Calculated properties

We ran r2SCAN+rVV10 on the ligand transfer F* + CCl4 → Cl* + CFCl3, which hands Cl to a top Al atom (originally bonded to 4 F and 2 O) on amorphous form of AlOF (in-plane supercell area: 1.39 nm2) (remark: one site of one small amorphous model; the starting site has a lower form) and found that its length of the newly formed Cl-Al bond in the product is 2.60 Å.